At the PBEsol ΔSCF on r2SCAN+rVV10 geometries level, a surface Si atom (bonded to 3 Co and 2 Si, and to O of the adsorbate; 1.4 Å below the adsorbate-free surface's top heavy atom) beside reacted N2O (split into N2 (on Co) and O (on Si)) on clean CoSi2(111) surface with Si–Co–Si trilayer termination (coverage 0.91 per nm²) (remark: its lab check passed, but had no case like this; other products may be lower) shows a core-level Si 2p3/2 binding energy (from the Fermi level, calibrated to one measured line) of 100.04 eV and a core-level Si 2p3/2 binding-energy shift (relative to the substrate's own line) of 0.46 eV.
At the PBEsol ΔSCF on r2SCAN+rVV10 geometries level, a Si atom (in HISi; bonded to H and I, and to O and Ir of the surface) of reacted SiH2I2 (split into HISi (on Ir and O), OH (with O from the slab, with no bond to the surface) and I (on Ir)) on Ir(111)-(2×2)-O (θ = 1/4, fcc sites) (coverage 0.98 per nm²) (remark: its lab check passed, but had no case like this; other products may be lower) shows a core-level Si 2p3/2 binding energy (from the Fermi level, calibrated to one measured line) of 100.39 eV.
According to r2SCAN ΔSCF on r2SCAN+rVV10 geometries, a surface Si atom (bonded to 3 O, and to Cl of the adsorbate; 1.2 Å below the adsorbate-free surface's top heavy atom) beside reacted AlCl3 (split into AlCl2 (on O) and Cl (on Si)) on dried non-crystalline SiO2 with strained, surface-exposed Si and free OH at an areal density of 1.4 nm⁻² (coverage 0.69 per nm²) (remark: its lab check passed, but had no case like this; one small patch, and a learned potential made the glass; the surface is metastable, as it has a lower form; other products may be lower) has a core-level Si 2p3/2 binding energy (from the vacuum level of the adsorbate-free surface, calibrated to one measured line) of 109.06 eV, a core-level Si 2p3/2 binding-energy shift (relative to the substrate's own line) of 0.25 eV, an initial-state part of the Si 2p3/2 shift (relative to the substrate's own line) of 0.39 eV and a final-state (screening) part of the Si 2p3/2 shift (relative to the substrate's own line) of -0.14 eV.
According to r2SCAN ΔSCF on r2SCAN+rVV10 geometries, β-Si3N4(0001) with 6.0 F and 6.0 NH per nm² (remark: its lab check passed, but had no case like this) has a core-level Si 2p3/2 binding energy (interior line, about 4 Å deep, from the vacuum level, calibrated to one measured line) of 106.79 eV and a core-level N 1s binding energy (interior line, about 4 Å deep, from the vacuum level, calibrated to one measured line) of 402.71 eV.
At the r2SCAN ΔSCF on r2SCAN+rVV10 geometries level, a Si atom (bonded to 4 H, and to N of the surface) of intact adsorbed SiH4 on bare cubic TaN(100), distorted (coverage 0.65 per nm²) (remark: its lab check passed, but had no case like this; the thin slab distorts; the surface is metastable, as it has a lower form; the slab is probably too thin, so it may be 0.4 eV off; at best metastable, as a reacted form is lower) shows a core-level Si 2p3/2 binding energy (from the Fermi level, calibrated to one measured line) of 101.56 eV.
According to HSE06 ΔSCF on r2SCAN+rVV10 geometries, a surface Si atom (bonded to O and 3 Si; 2.6 Å below the adsorbate-free surface's top heavy atom) beside reacted H2O2 (split into 2 × OH (on Si)) on Si(100)-(2×1), with one OH and one H on each dimer, and every OH on the same side of the row (coverage 0.85 per nm²) (remark: other products may be lower) has a core-level Si 2p3/2 binding energy (from the vacuum level of the adsorbate-free surface, calibrated to one measured line) of 104.57 eV and a core-level Si 2p3/2 binding-energy shift (relative to the substrate's own line) of 0.89 eV.
At the r2SCAN ΔSCF on r2SCAN+rVV10 geometries level, a Si atom (bonded to 4 F, and to O of the surface) of intact adsorbed SiF4 on a-Al2O3 with OH coverage of 7.2 nm⁻² (coverage 0.90 per nm²) (remark: its lab check passed, but had no case like this; one small patch, and a learned potential made the glass; the surface is metastable, as it has a lower form; a bond of the surface opens) shows a core-level Si 2p3/2 binding energy (from the vacuum level of the adsorbate-free surface, calibrated to one measured line) of 109.56 eV.
According to r2SCAN ΔSCF on r2SCAN+rVV10 geometries, a surface Si atom (bonded to 4 C; 1.5 Å below the surface's top heavy atom; one of 8 alike) of bare 4H-SiC(11-20) has a core-level Si 2p3/2 binding energy (from the vacuum level, calibrated to one measured line) of 105.42 eV, a core-level Si 2p3/2 binding-energy shift (relative to the substrate's own line) of -0.12 eV, an initial-state part of the Si 2p3/2 shift (relative to the substrate's own line) of -0.19 eV and a final-state (screening) part of the Si 2p3/2 shift (relative to the substrate's own line) of 0.07 eV.
According to r2SCAN ΔSCF on r2SCAN+rVV10 geometries, a surface Si atom (bonded to Si and 2 Ge, and to O of the adsorbate; level with the adsorbate-free surface's top heavy atom) beside reacted EtCOOH (turned into C3H7O2 (with H from the slab, on Si)) on Si0.5Ge0.5(100)-(2×1):H with one H per dimer atom (coverage 0.82 per nm²) (remark: one random arrangement of the alloy; other products may be lower) has a core-level Si 2p3/2 binding energy (from the vacuum level of the adsorbate-free surface, calibrated to one measured line) of 104.77 eV, a core-level Si 2p3/2 binding-energy shift (relative to the substrate's own line) of 0.82 eV, an initial-state part of the Si 2p3/2 shift (relative to the substrate's own line) of 0.49 eV and a final-state (screening) part of the Si 2p3/2 shift (relative to the substrate's own line) of 0.33 eV.
According to RPBE ΔSCF on r2SCAN+rVV10 geometries, a surface Si atom (bonded to 4 Ni and Si, and to C of the adsorbate; level with the adsorbate-free surface's top heavy atom) beside intact adsorbed acetylacetone (enol) on pristine (010) facet of Pnma NiSi (smallest lattice constant b) (coverage 0.89 per nm²) (remark: its lab check passed, but had no case like this; the thin slab distorts; the surface is metastable, as it has a lower form) has a core-level Si 2p3/2 binding energy (from the Fermi level, calibrated to one measured line) of 99.48 eV and a core-level Si 2p3/2 binding-energy shift (relative to the substrate's own line) of -0.20 eV.
At the HSE06 ΔSCF on r2SCAN+rVV10 geometries level, a Si atom (bonded to 2 N and 2 C) of intact adsorbed SiMe2(NMe2)2 on bare monoclinic-phase HfO2 (-111) substrate (coverage 0.76 per nm²) (remark: its lab check passed, but had no case like this; at best metastable, as a reacted form is lower) shows a core-level Si 2p3/2 binding energy (from the vacuum level of the adsorbate-free surface, calibrated to one measured line) of 106.82 eV.
At the RPBE ΔSCF on r2SCAN+rVV10 geometries level, a Si atom (in Cl3Si; bonded to 3 Cl, and to O of the surface) of reacted SiCl4 (split into Cl3Si (on O) and Cl (on Mo)) on Mo(110) with one threefold-site O atom per two top-layer Mo atoms (2×1 periodicity) (coverage 0.89 per nm²) (remark: its lab check passed, but had no case like this; other products may be lower) shows a core-level Si 2p3/2 binding energy (from the Fermi level, calibrated to one measured line) of 103.19 eV.
At the PBEsol ΔSCF on r2SCAN+rVV10 geometries level, a Si atom (in Cl2Si; bonded to 2 Cl, and to 3 Rh of the surface; one of 2 alike) of reacted Si2Cl6 (split into 2 × Cl2Si (on Rh) and 2 × Cl (on Rh)) on pristine rhodium (111) substrate (coverage 1.01 per nm²) (remark: its lab check passed, but had no case like this; other products may be lower) shows a core-level Si 2p3/2 binding energy (from the Fermi level, calibrated to one measured line) of 100.58 eV.
At the HSE06 ΔSCF on r2SCAN+rVV10 geometries level, a Si atom (in C3H9Si; bonded to 3 C, and to O of the surface) of reacted SiMe3Cl (split into C3H9Si (on O) and Cl (on Zn)) on clean a-InGaZnO4 slab (coverage 0.86 per nm²) (remark: its lab check passed, but had no case like this; one small patch, and a learned potential made the glass; other products may be lower) shows a core-level Si 2p3/2 binding energy (from the vacuum level of the adsorbate-free surface, calibrated to one measured line) of 107.04 eV.
At the r2SCAN ΔSCF on r2SCAN+rVV10 geometries level, a Si atom (in C5H16NSi2; bonded to N and 3 C) of reacted SiMe3(NHSiMe3) (split into C5H16NSi2 (on Ru) and CH3 (on Ru)) on pristine ruthenium (0001) substrate (coverage 0.99 per nm²) (remark: its lab check passed, but had no case like this; other products may be lower) shows a core-level Si 2p3/2 binding energy (from the Fermi level, calibrated to one measured line) of 100.86 eV.
According to r2SCAN ΔSCF on r2SCAN+rVV10 geometries, a Si atom (bonded to 4 Si) of gaseous neopentasilane (Si5H12) (isolated molecule) has a core-level Si 2p3/2 binding energy (from the vacuum level, calibrated to one measured line) of 105.53 eV, a core-level Si 2p3/2 binding-energy shift (relative to Si bonded to 4 H in gaseous SiH4) of -1.57 eV, an initial-state part of the Si 2p3/2 shift (relative to Si bonded to 4 H in gaseous SiH4) of 0.00 eV and a final-state (screening) part of the Si 2p3/2 shift (relative to Si bonded to 4 H in gaseous SiH4) of -1.57 eV.
At the PBEsol ΔSCF on r2SCAN+rVV10 geometries level, a Si atom (bonded to N and 3 C; one of 2 alike) of gaseous hexamethyldisilazane (SiMe3(NHSiMe3)) (isolated molecule) shows a core-level Si 2p3/2 binding energy (from the vacuum level, calibrated to one measured line) of 105.89 eV and a core-level Si 2p3/2 binding-energy shift (relative to Si bonded to 4 H in gaseous SiH4) of -1.21 eV.
According to r2SCAN ΔSCF on r2SCAN+rVV10 geometries, a Si atom (in C3H9Si; bonded to 3 C, and to O of the surface) of the adsorbed product of the step O-H* + SiMe3(NMe2) → O-SiMe3* + HNMe2 on Ge(100)(2×1) with 0.5 ML OH and 0.5 ML H paired on each dimer, with OH confined to one side of the row (coverage 0.78 per nm²) (remark: its lab check passed, but had no case like this; the product may have lower forms) has a core-level Si 2p3/2 binding energy (from the vacuum level of the adsorbate-free surface, calibrated to one measured line) of 105.14 eV.
According to RPBE ΔSCF on r2SCAN+rVV10 geometries, a Si atom (bonded to N and 3 C; one of 2 alike) of intact adsorbed SiMe3(NHSiMe3) on bare RuAl(110) (coverage 1.00 per nm²) (remark: its lab check passed, but had no case like this; at best metastable, as a reacted form is lower; the hole is probably overscreened in this small cell) has a core-level Si 2p3/2 binding energy (from the Fermi level, calibrated to one measured line) of 100.72 eV.
At the PBEsol ΔSCF on r2SCAN+rVV10 geometries level, a Si atom (bonded to H and 3 C) of intact adsorbed SiHMe3 on pristine (001) facet of C54-type TiSi2 (coverage 0.64 per nm²) (remark: its lab check passed, but had no case like this; the thin slab distorts; the surface is metastable, as it has a lower form; at best metastable, as a reacted form is lower) shows a core-level Si 2p3/2 binding energy (from the Fermi level, calibrated to one measured line) of 101.20 eV and a core-level Si 2p3/2 binding-energy shift (relative to the substrate's own line) of 2.04 eV.